First-principles data

* orthorhombic TmCrO<sub>3</sub> (thulium orthochromite) (Pnma, no. 62): r2SCAN+U+rVV10, without spin-orbit coupling, at 300 K electron density-of-states effective mass 3.83 m_e, valence-band DOS effective mass 8.34 m_e
* (221) CsCl-type YRh surface: LDA surface formation energy 1.66 J/m^2
* tetragonal ReBe<sub>4</sub>Cd<sub>3</sub>Sn<sub>8</sub>P<sub>16</sub> (I-4, no. 82): r²SCAN mean atomic volume 22.2 Å³ per atom
* LaIn7Se20 (Cm), (100) surface: r2SCAN+rVV10 surface formation energy 0.19 J/m^2
* orthorhombic ordered Mg<sub>0.75</sub>Cd<sub>0.25</sub>Se (Pmn2<sub>1</sub>, no. 31): r2SCAN+rVV10 net magnetization 0.00 μB/atom
* triclinic Ca<sub>12</sub>RuV<sub>7</sub>O<sub>32</sub> (P1, no. 1): r²SCAN (remark: the magnetic order is undecided) net magnetization 0.02 μB/atom
* rhombohedral V<sub>3</sub>N<sub>2</sub> (R-3c, no. 167), Cl interstitial (Cl<sub>i</sub>): r²SCAN (remark: with one N atom pushed out of its site) excess volume of the cell with one added Cl atom over the pristine cell 16.2 Å^3
* cubic Ti<sub>3</sub>Sn (Pm-3m, no. 221): r2SCAN+rVV10 mean atomic volume 18.2 Å³ per atom
* ζ-V<sub>4</sub>C<sub>3</sub>: r²SCAN mean atomic volume 9.7 Å³ per atom
* tetragonal Y<sub>5</sub>Co<sub>2</sub>Au (I4/mcm, no. 140): r²SCAN crystallographic density D<sub>x</sub> 6.60 g/cc, energy above the convex hull of competing phases 36 meV per atom, cohesive energy 4.47 eV/atom, density of states at the Fermi energy 0.83 per eV per atom
* cubic ordered CdSe<sub>0.875</sub>S<sub>0.125</sub> (F-43m, no. 216): r²SCAN modulus of elasticity in shear 15 GPa, elastic modulus (E) 42 GPa
* orthorhombic HfFeP (Pnma, no. 62): r2SCAN+rVV10 modulus of elasticity in shear 112 GPa, elastic modulus (E) 277 GPa
* (10-10) hexagonal Sc<sub>2</sub>GeN surface (P6<sub>3</sub>/mmc, no. 194): r²SCAN work function φ 3.22 eV
* LiPtIn (P-6m2): r²SCAN net magnetization 0.00 μB/atom
* tetragonal Ba<sub>8</sub>Zr<sub>3</sub>Sb<sub>4</sub>O<sub>24</sub> (I4/mmm, no. 139): HSE06 with spin-orbit coupling where it matters, over all directions average electron effective mass 0.57 m_e
* monoclinic Sn<sub>3</sub>WO<sub>6</sub> (C2/c, no. 15): DD-RSH-CAM with spin-orbit coupling calculated E<sub>g</sub>^dir − E<sub>g</sub> (DD-RSH-CAM) 0.00 eV